Calculated properties

A Zn atom (bonded to 5 O; 3.82 Å from the defect) at an O vacancy holding one H (charge -1; as H on metal; the missing O was bonded to 2 In and 1 Ga; nearest metals In at 1.6 Å, In at 2.0 Å, In at 2.9 Å, In at 3.5 Å and Ga at 3.5 Å) in a-InGaZnO₄ (low density, 5.24 g/cc) was studied in r2SCAN (remark: such values missed their lab check; a learned potential made the glass; metals trap two of the electrons, and in HSE06 such forms are almost never as stable as charge +1), where its nuclear quadrupole coupling constant C_Q of ⁶⁷Zn equals 8.6 MHz and its asymmetry parameter of the nuclear quadrupole interaction equals 0.22.